DFT results

* Al7As6P (R3): PBEsol average electron effective mass 0.31 m_e
* MgSe5Zn4 (R3m), at the lattice parameters of CdZn4Se5: PBE directionally averaged hole effective mass (harmonic mean) 0.272 m_e
* MoW6Co (P-6m2): PBEsol magnetic moment 0.1 μB per atom
* B2 RuTi (Pm-3m): r2SCAN DOS near E_F (about ±0.2 eV) 0.238 states/eV per atom, Fermi velocity averaged over the Fermi surface 6.665 10⁵ m/s
* HfO2PbS (P4/mmm), under 6 GPa pressure: optB86b-vdW average electron effective mass 0.17 m_e
* MnTe (P6_3/mmc), +3.6% equibiaxial strain in (0001): PBEsol a 4.115 Å, cell length c 6.010 Å, crystallographic density D_x 6.878 g/cm^3, average nearest-neighbor distance 2.811 Å, shortest bond length from Mn to its first coordination sphere 2.811 Å, longest Mn bond length in the first coordination shell 3.005 Å [experiment: unstrained MnTe (NiAs type, P63/mmc): a = 4.12, c = 6.69 Å; unstrained MnTe (α, NiAs type, P63/mmc): density = 6.062 g/cm³ (298 K, X-ray unit cell volume)]
* MoTi2N3 (P-3m1), on the lattice of HfTi2N3: SCAN DOS near E_F (about ±0.2 eV) 0.549 states/eV per atom
* GeSb2SnTe5 (R3m), -3.6% equibiaxial strain in (0001): HSE06 calculated E_gap 0.0 eV
* TaGe2 (Pnma): LDA DOS near E_F (about ±0.4 eV) 0.469 states/eV per atom
* Cl2CrP2W (P-6m2): PBE (remark: doubtful: it includes the strain energy of another functional's geometry) ΔH_f 0.1 eV atom⁻¹
* LiMnF3 (R-3c): HSE06 (remark: not the ground state) calculated E_gap 4.5 eV
* In4Se3S (Pm-3m): r2SCAN DOS near E_F (about ±0.2 eV) 0.477 states/eV per atom
* PtPdTe2S2 (Pm): optB88-vdW atomic volume 22 Å3/atom
* Al2Ga5InTe8 (P3m1): PBE+D3(BJ) ΔH_f -0.3 eV atom⁻¹
* Cr3Fe3Sn2 (P-6m2), ε = +2% along [0001], all other strain components zero: PET-OMat-S (machine-learned potential) energy difference ΔE with respect to the unstrained lattice 4.081 meV per atom, uniaxial stress σ (positive in tension) 4.497 GPa
* B2 YZn (Pm-3m): LAK DOS near E_F (about ±0.2 eV) 0.802 states/eV per atom, Fermi velocity averaged over the Fermi surface 4.428 10⁵ m/s
* GeSn2Te3 (P-3m1): LDA atomic volume 28 Å3/atom
* NbBSi2 (R3m): PET-OMat-S (machine-learned potential) (remark: doubtful: it relaxed to a cell whose proportions differ from the given one's by over 8%) elastic tensor component C44 57.84 GPa, VRH Poisson's ratio 0.337, isotropic aggregate V_P 6.585 km s⁻¹, transverse wave speed c_T in a polycrystalline solid 3.264 km s⁻¹, Debye temperature from elastic wave velocities 454.4 K
* SSeW (P-6m2), +1.6% equibiaxial strain in (0001): GFN1-xTB (tight binding) atomic volume 18 Å3/atom
* CoFe3Ni2 (C2/m), under uniaxial strain of +1% in the [001] direction: PET-OMat-S (machine-learned potential) energy difference ΔE with respect to the unstrained lattice 0.696 meV per atom, uniaxial stress σ (positive in tension) 1.890 GPa
* Na2MgCrF7 (Imma): r2SCAN largest atomic spin magnetic moment 2.870 Bohr magnetons
* CaF6Pd (R-3): HSE06@PBE calculated E_g (direct) 4.511 eV
* AlIn4P5 (Cm): PBEsol average electron effective mass 0.08 m_e
* O3SnZn (R3c): PBE0@PBE calculated E_g (direct) 3.468 eV [experiment: band gap = 3.4 eV]